K3Sn(CO3)(PO4) [P21/m] | r2SCAN meta-GGA | calculated smallest direct gap including spin–orbit coupling (SOC) 4.31 eV
KHg(HF2)F4 [P-1] | r2SCAN meta-GGA | calculated smallest direct gap including spin–orbit coupling (SOC) 1.36 eV
BaYAuTe3 [P21/m] | r2SCAN+rVV10 | calculated smallest direct gap including spin–orbit coupling (SOC) 0.59 eV
Sr2CaSnTe4 [#10] | r2SCAN+rVV10 | calculated smallest direct gap including spin–orbit coupling (SOC) 1.97 eV
KYGa2I6 [#146] | r2SCAN+rVV10 | calculated smallest direct gap including spin–orbit coupling (SOC) 2.31 eV
Cs2CdI3Br [#71] | r2SCAN+rVV10 | calculated smallest direct gap including spin–orbit coupling (SOC) 2.16 eV
Rb6Au2I3Cl [C2/m] | r2SCAN+rVV10 | calculated smallest direct gap including spin–orbit coupling (SOC) 3.56 eV
K2BeTe2 [#72] | r2SCAN+rVV10 | calculated smallest direct gap including spin–orbit coupling (SOC) 2.90 eV